r2SCAN+rVV10 on r2SCAN geometries gives the recoil ejection of SiF from the surface of p(2×2)-reconstructed Si(100) slab (initially adsorbate-free, tilted dimers) with F added at a surface density of 6.8 nm⁻² (T = 0 K, supercell area 1.18 nm², outward normal recoil of the whole SiF species, with its Si atom 1.51 Å deeper than the topmost atom and 3 Si–Si bonds to the surface) (remark: the same calculation in r2SCAN missed its lab check on differences between elements' cohesive energies) an energy to remove a neutral SiF fragment to infinity without any relaxation of 6.45 eV.